DFT results

hydroxylated monoclinic ZrO2(-111), with 4.5 bridging OH per nm², bis(acetylacetonato)dioxomolybdenum adsorbed, 1.33 nm² cell, gas at 10 Pa / transition-state theory on rev-vdW-DF2//r2SCAN+rVV10 (remark: not checked against measurements; includes a rearrangement of the surface) / log10(θ) at adsorption-desorption equilibrium for the intact molecule, 250 °C, reactions ignored -1.7
β-Si3N4(0001) surface terminated with 6.0 OH nm⁻² and 6.0 NH nm⁻², (benzene)(1,3-cyclohexadiene)ruthenium adsorbed, 1.50 nm² cell, gas at 10 Pa / transition-state theory on optB88-vdW//r2SCAN+rVV10 (remark: not checked against measurements; the slab has a lower form) / log10(θ) at adsorption-desorption equilibrium for the intact molecule, 250 °C, reactions ignored -6.8
SiO2(101) (α-cristobalite, 4.9 surface Cl/nm²), bis(cyclopentadienyl)ruthenium adsorbed, 1.63 nm² cell, gas at 10 Pa / transition-state theory on optB88-vdW//r2SCAN+rVV10 (remark: not checked against measurements) / log10(θ) at adsorption-desorption equilibrium for the intact molecule, 250 °C, reactions ignored -7.2
clean rhodium (111) surface, tetrakis(dimethylamido)hafnium adsorbed, 0.99 nm² cell, gas at 10 Pa / transition-state theory on rev-vdW-DF2//r2SCAN+rVV10 (remark: this method missed its lab check on desorption; crowded by its periodic images; its electronic state is in doubt; r2SCAN+rVV10's magnetism here may be an artefact) / log10(θ) at adsorption-desorption equilibrium for the intact molecule, 250 °C, reactions ignored 0.0
clean tungsten (110) surface, H2O adsorbed on a full inhibitor layer of butylamine (bound by BuNH2 → C4H10N* + ½ H2; 6.1 per nm²), 1.48 nm² cell, gas at 10 Pa / transition-state theory on optB88-vdW//r2SCAN+rVV10 (remark: r2SCAN+rVV10 missed its lab check on layers' densities and losses) / log10(θ) at adsorption-desorption equilibrium for the intact molecule, 250 °C, reactions ignored -7.7
hydroxylated m-HfO2(-111) (2.3 terminal OH/nm², 2.3 bridging OH/nm²), bis(ethylcyclopentadienyl)ruthenium adsorbed on a full inhibitor layer of aniline (bound by aniline + OH* → C6H6N* + H2O; 4.6 per nm²), less one molecule per cell,, 1.31 nm² cell, gas at 10 Pa / transition-state theory on optB88-vdW//r2SCAN+rVV10 (remark: not checked against measurements; with estimated vibrations) / log10(θ) at adsorption-desorption equilibrium for the intact molecule, 250 °C, reactions ignored -5.3
clean TiN (100) facet, Mo(CO)6 adsorbed on a full inhibitor layer of hexanethiol (bound by HexSH → C6H13S* + ½ H2; 5.6 per nm²), less one molecule per cell,, 1.78 nm² cell, gas at 10 Pa / transition-state theory on rev-vdW-DF2//r2SCAN+rVV10 (remark: not checked against measurements; with estimated vibrations) / log10(θ) at adsorption-desorption equilibrium for the intact molecule, 250 °C, reactions ignored -9.2
clean ruthenium (0001) surface, tetrakis(dimethylamido)hafnium adsorbed on a full inhibitor layer of butylsilane (bound by SiH3(nBu) → SiC4H10* + H2; 6.3 per nm²), less one molecule per cell,, 1.57 nm² cell, gas at 10 Pa / transition-state theory on rev-vdW-DF2//r2SCAN+rVV10 (remark: not checked against measurements; the reference layer relaxed to a lower form; with estimated vibrations) / log10(θ) at adsorption-desorption equilibrium for the intact molecule, 250 °C, reactions ignored -10.8
clean copper (111) surface, bis(ethylcyclopentadienyl)ruthenium adsorbed on a full inhibitor layer of 1,2,4-triazole (bound by triazole → C2H2N3* + ½ H2; 5.4 per nm²), 1.48 nm² cell, gas at 10 Pa / transition-state theory on rev-vdW-DF2//r2SCAN+rVV10 (remark: not checked against measurements; with estimated vibrations) / log10(θ) at adsorption-desorption equilibrium for the intact molecule, 250 °C, reactions ignored -7.7
(2×1)-reconstructed Si0.5Ge0.5(100) with each dimer atom capped by one H, Si3H8 adsorbed, 1.22 nm² cell, gas at 10 Pa / transition-state theory on HSE06-D3(BJ)//r2SCAN+rVV10 (remark: not checked against measurements; one random arrangement of the alloy) / log10(θ) at adsorption-desorption equilibrium for the intact molecule, 250 °C, reactions ignored -6.9
clean cobalt (0001) surface, bis(ethylcyclopentadienyl)ruthenium adsorbed on a full inhibitor layer of butanal (bound by butanal → C4H7O* + ½ H2; 6.1 per nm²), less one molecule per cell,, 1.47 nm² cell, gas at 10 Pa / transition-state theory on r2SCAN+rVV10 (remark: not checked against measurements; the reference layer relaxed to a lower form; with estimated vibrations) / log10(θ) at adsorption-desorption equilibrium for the intact molecule, 250 °C, reactions ignored -9.7
amorphous Al2O3 (7.2 OH/nm²) after O-H* + RuCp2 → O-Ru(C5H5)* + CpH, H2 adsorbed, 1.11 nm² cell, gas at 10 Pa / transition-state theory on HSE06-D3(BJ)//r2SCAN+rVV10 (remark: not checked against measurements; a bond of the adsorbed molecule is much longer than in the gas; one patch of a glass that a learned potential made; the slab has a lower form) / log10(θ) at adsorption-desorption equilibrium for the intact molecule, 250 °C, reactions ignored -9.6